Computed values

InGaN2 (Pmmn) | PBE (remark: doubtful: it includes the strain energy of another functional's geometry) | formation enthalpy: 0.09 eV atom⁻¹
NiSbS2Te2 (P-6m2) | r2SCAN (remark: doubtful: it includes the strain energy of another functional's geometry) | formation enthalpy: 0.08 eV atom⁻¹
cubic Mo2Co (#225) | LDA (remark: not the ground state; doubtful: it includes the strain energy of another functional's geometry) | formation enthalpy: 0.67 eV atom⁻¹
tetragonal ordered Ba0.5Ca0.5TiO3 (#123) | PBEsol | formation enthalpy: -3.21 eV atom⁻¹
orthorhombic Co7Ni (#25) | LDA (remark: doubtful: it includes the strain energy of another functional's geometry) | formation enthalpy: 0.01 eV atom⁻¹
monoclinic Li2VO2 (#12) | PBE (remark: doubtful: it includes the strain energy of another functional's geometry) | formation enthalpy: -1.88 eV atom⁻¹
tetragonal IrIn3 (#136) | SevenNet-0 (machine-learned potential) | formation enthalpy: -0.19 eV atom⁻¹
AsNbS4 (I-4) | r²SCAN+D3(BJ) | formation enthalpy: -0.49 eV atom⁻¹